Computed values

According to optB88-vdW//rev-vdW-DF2, the reaction Mo((CH3)3CN)2(N(CH3)2)2(g) + N2H4(g) → MoN(s) + 2 CH3C(CH2)CH3(g) + 4 HCN(g) + 7 H2(g) + 1/2 N2(g) (remark: this method missed its lab check, putting depositions too far uphill) has a reaction energy from total electronic energies of 7.32 eV, a Gibbs free energy change at 200 °C for gaseous reactants and products each at 1 bar of -2.25 eV, a Gibbs free energy change at 300 °C for gaseous reactants and products each at 1 bar of -3.83 eV and a Gibbs free energy change at 400 °C for gaseous reactants and products each at 1 bar of -5.44 eV.

At the RPBE//rev-vdW-DF2 level, the reaction Ru(EtCp)(dmpd)(g) + 25 H2O(g) → Ru(s) + 11 CO2(g) + 3 CO(g) + 35 H2(g) (dmpd: 2,4-dimethylpentadienyl) (remark: this method missed its lab check, putting depositions too far uphill) shows a reaction energy from total electronic energies of 14.22 eV, a Gibbs free energy change at 200 °C for gaseous reactants and products each at 1 bar of -4.55 eV, a Gibbs free energy change at 300 °C for gaseous reactants and products each at 1 bar of -7.13 eV and a Gibbs free energy change at 400 °C for gaseous reactants and products each at 1 bar of -9.80 eV.

At the r2SCAN+rVV10//rev-vdW-DF2 level, ScI3(g) + 5/4 Si2H6(g) → ScSi(s) + 3/2 SiI2(g) + 15/4 H2(g) (remark: this method missed its lab check, putting depositions too far uphill) shows a reaction energy from total electronic energies of 2.46 eV, a Gibbs free energy change at 200 °C for gaseous reactants and products each at 1 bar of 0.76 eV, a Gibbs free energy change at 300 °C for gaseous reactants and products each at 1 bar of 0.45 eV and a Gibbs free energy change at 400 °C for gaseous reactants and products each at 1 bar of 0.13 eV.

At the r2SCAN+rVV10//rev-vdW-DF2 level, the reaction WF6(g) + 3/2 SiH4(g) → W(s) + 3/2 SiF4(g) + 3 H2(g) (remark: this method missed its lab check, putting depositions too far uphill) shows a reaction energy from total electronic energies of -5.37 eV, a Gibbs free energy change at 200 °C for gaseous reactants and products each at 1 bar of -6.45 eV, a Gibbs free energy change at 300 °C for gaseous reactants and products each at 1 bar of -6.65 eV and a Gibbs free energy change at 400 °C for gaseous reactants and products each at 1 bar of -6.87 eV.

At the optB88-vdW//rev-vdW-DF2 level, the reaction Cu(acac)2(g) + 3/2 O2(g) → Cu(s) + 2 CH3C(O)CHO(g) + 2 CH2CO(g) + H2O(g) (acac: acetylacetonate) (remark: this method missed its lab check, putting depositions too far uphill) shows a reaction energy from total electronic energies of -1.38 eV, a Gibbs free energy change at 200 °C for gaseous reactants and products each at 1 bar of -3.91 eV, a Gibbs free energy change at 300 °C for gaseous reactants and products each at 1 bar of -4.37 eV and a Gibbs free energy change at 400 °C for gaseous reactants and products each at 1 bar of -4.84 eV.

According to rev-vdW-DF2, Hf(N(CH3)2)4(g) + 4SiH2I2(g) = HfSi2(s) + 2SiI4(g) + 4CH3NCH2(g) + 6H2(g) (remark: this method missed its lab check, putting depositions too far uphill) has a reaction energy from total electronic energies of 4.58 eV, a Gibbs free energy change at 200 °C for gaseous reactants and products each at 1 bar of -0.13 eV, a Gibbs free energy change at 300 °C for gaseous reactants and products each at 1 bar of -0.95 eV and a Gibbs free energy change at 400 °C for gaseous reactants and products each at 1 bar of -1.77 eV.

According to rev-vdW-DF2, the reaction ZrCl4(g) + 5 [Al(CH3)2Cl]2(g) → ZrAl3(s) + 7 Al(CH3)Cl2(g) + 13 CH3(g) (remark: this method missed its lab check, putting depositions too far uphill) has a reaction energy from total electronic energies of 29.74 eV, a Gibbs free energy change at 200 °C for gaseous reactants and products each at 1 bar of 18.27 eV, a Gibbs free energy change at 300 °C for gaseous reactants and products each at 1 bar of 16.19 eV and a Gibbs free energy change at 400 °C for gaseous reactants and products each at 1 bar of 14.14 eV.

According to rev-vdW-DF2, the reaction Co(CO)3(NO)(g) + 2 SiCl4(g) + 5 H2(g) → CoSi2(s) + 3 CO(g) + 1/2 N2(g) + 8 HCl(g) + H2O(g) (remark: this method missed its lab check, putting depositions too far uphill) has a reaction energy from total electronic energies of 5.01 eV, a Gibbs free energy change at 200 °C for gaseous reactants and products each at 1 bar of 1.72 eV, a Gibbs free energy change at 300 °C for gaseous reactants and products each at 1 bar of 1.04 eV and a Gibbs free energy change at 400 °C for gaseous reactants and products each at 1 bar of 0.36 eV.